DFT results

Formula	Symmetry	Method	Remark	Result
Y2Mg3Ni2	Cmmm	DFT (r2SCAN)	-	imaginary dielectric function ε_2 (interband only) at 0.5 eV 48; imaginary dielectric function ε_2 (interband only) at 0.75 eV 47; imaginary dielectric function ε_2 (interband only) at 1 eV 54; imaginary dielectric function ε_2 (interband only) at 1.25 eV 35; imaginary dielectric function ε_2 (interband only) at 1.5 eV 26; imaginary dielectric function ε_2 (interband only) at 2 eV 17
Ni2FeTi3(PO4)6	#146	r2SCAN+U	-	single-crystal elastic constant C15 -0.7 GPa
CaYSn6	#123	DFT (r2SCAN)	-	closest Ca–Sn contact distance 3.32 Å; closest Sn–Sn contact distance 3.32 Å; closest Y–Sn contact distance 3.32 Å
Zn2V3O8	#186	r2SCAN+U shifted to the HSE06 gap	-	refractive index in the long-wavelength limit 2.37; high-frequency dielectric constant 5.61; index of refraction n for 589 nm light 2.62; optical anisotropy Δn in the long-wavelength limit 0.335; refractive-index anisotropy at 589 nm 0.526; direct-transition absorption onset at α = 1 × 10⁴ cm⁻¹ 2.41 eV
Sc2RuPt	#123	DFT (r2SCAN)	-	average Bader volume of Sc 10.0 Å^3; average Bader volume of Ru 22.8 Å^3; average Bader volume of Pt 24.7 Å^3
Ni2InTe	Pbcm	DFT (r2SCAN)	-	N(E_F) 0.60 per eV per atom
ZnInF6	R-3	DFT (r2SCAN)	-	ratio of bulk modulus to shear modulus 1.13; longitudinal sound velocity 3.56 km s⁻¹; transverse acoustic velocity 2.27 km s⁻¹; average sound speed v_avg 2.50 km s⁻¹; Debye temperature θ_D 315 K; theoretical minimum κ_L 0.81 W/m·K
BaGaSnH	#156	hybrid DFT (HSE06)	-	calculated bandgap 0.82 eV
NbV2Se6	#12	r2SCAN+rVV10	-	average Bader volume of Nb 13.1 Å^3; average Bader volume of V 9.9 Å^3; average Bader volume of Se 27.4 Å^3
DyTa7O19	#188	hybrid DFT (HSE06)	4f levels left out	calculated bandgap 4.84 eV
K2PuO4(O2)	#12	DFT (r2SCAN)	-	density-of-states mass of conduction electrons 13 m₀; effective DOS N_c (T = 300 K) 1.2e+21 per cm³; energy difference from the first conduction band to the next with the same spin 1.06 eV; energy offset to the CBM of the other spin channel 1.09 eV; effective mass of holes 3.3 m₀; valence-band density-of-states effective mass 4.6 m₀
BiSc6Se3S2	#12	DFT (r2SCAN)	-	real part of the dielectric function at 633 nm -1.2; imaginary relative permittivity (2nk) at 633 nm 6.6
triclinic LiTiO(PO4)	-	DFT (r2SCAN)	-	inverse volume compressibility 85.7 GPa
Ca(OH)2-II	-	r2SCAN + SOC	-	spin-splitting energy ΔE (VB) 0.00 meV; linear spin-splitting coefficient for holes 0.00 eV Å; spin splitting of the conduction band 0.00 meV; coefficient α of the linear-in-k spin splitting in the conduction band 0.00 eV Å
MgPd3	#139	DFT (r2SCAN)	-	average Bader volume of Mg 5.4 Å^3; average Bader volume of Pd 18.5 Å^3
ZrFeAl	#38	r2SCAN + SOC	-	spin magnetization 0.12 T
Cs2TlBiO4	#82	DFT (r2SCAN)	-	6s-projected electron count per Bi site in the occupied bands 1.6; band center ε_6s − E_VBM of occupied Bi states -8.83 eV; 6p-projected electron count per Bi site in the occupied bands 1.4; band center ε_6p − E_VBM of occupied Bi states -3.95 eV; 2p-projected electron count per O site in the occupied bands 5.0; band center ε_2p − E_VBM of occupied O states -2.73 eV
BaCaPt2Ga4	#38	DFT (r2SCAN)	-	bandwidth of hyperbolic dispersion 0.00 eV; ⟨ε_2^inter⟩ (800–2500 nm) 33
Na3Y2MnS6	#12	DFT (r2SCAN)	-	depth of the opposite-spin VBM below the overall VBM 0.67 eV; CBM offset between the two spin channels 1.54 eV
La4RhPSe2	#10	r2SCAN+rVV10	-	real part of the dielectric function at 633 nm 9.5; imaginary relative permittivity (2nk) at 633 nm 7.3
Sr2Cu3ZnSn4	#115	DFT (r2SCAN)	-	reflectivity for light of wavelength 450 nm 47 %; reflectivity for light of wavelength 550 nm 41 %; reflectivity for light of wavelength 633 nm 45 %; reflectivity for light of wavelength 650 nm 47 %
Rb2KMnH6	#225	DFT (r2SCAN)	-	average Bader volume of Rb 27.3 Å^3; average Bader volume of K 20.9 Å^3; average Bader volume of Mn 11.7 Å^3; average Bader volume of H 11.5 Å^3
C21H30AuF6Sb	#146	r2SCAN+rVV10	-	m_h (∥ ab) 6.0 m₀; hole effective mass along the c axis 15 m₀
TlBa2Cu2CmO7	Pmm2	r2SCAN shifted to the HSE06 gap	-	calculated absorption onset relative to the band gap 0.02 eV; direct-transition absorption onset at α = 10 × 10⁴ cm⁻¹ 2.75 eV; absorption coefficient at 589 nm from direct transitions 0.00 per μm; ideal solar conversion efficiency of a 0.5 micron thick PV cell without phonon-assisted absorption 16.5 %